Calculated properties

crystal & case & theory & remark & removal energy (at the easiest site found, with any ligands taken from the surface) [eV] \\
\hline
diamond(100)-(2×1), with one H on each dimer atom, after replacing 7.9 H per nm² by Br & removal of one surface atom as CBr(g), 1.01 nm² cell & HSE06//r²SCAN+rVV10 & not checked against measurements; an upper bound & 9.11 \\
Ge(111), each top Ge atom capped by one H, after adsorption of 3.2 H nm⁻² & removal of one surface atom as GeH3(g), 1.25 nm² cell & HSE06//r²SCAN+rVV10 & not checked against measurements; a rebuilt layer, which a real surface needn't reach; an upper bound & 2.84 \\
initially bare 4H-SiC(11-20) after adsorption of 29.8 F per nm² & removal of one surface atom as SiF3(g), 1.07 nm² cell & r²SCAN+rVV10 & not checked against measurements; a rebuilt layer, which a real surface needn't reach; an upper bound & 1.27 \\
CoSi2(111) with Si–Co–Si trilayer termination and 12.8 O atoms nm⁻² adsorbed on the initially clean surface & removal of one surface atom as SiO(g), 1.10 nm² cell & r²SCAN+rVV10 & not checked against measurements; a rebuilt layer, which a real surface needn't reach; an upper bound & 4.94 \\